Simulation summary

## Rb2ReO4 (C2/m)
r²SCAN results
mean Bader atomic volume of rubidium: 26.1 Å3
mean Bader atomic volume of rhenium: 14.9 Å3
mean Bader atomic volume of oxygen: 18.7 Å3

## Fr4CaMg3F12 (R-3m)
r²SCAN + SOC results
valence-band spin-splitting energy: 0.00 meV
valence-band linear Rashba/Dresselhaus spin-splitting coefficient: 0.00 eV Å
energy separation of the spin-split conduction bands: 0.00 meV
linear spin-splitting coefficient of the conduction band: 0.00 eV Å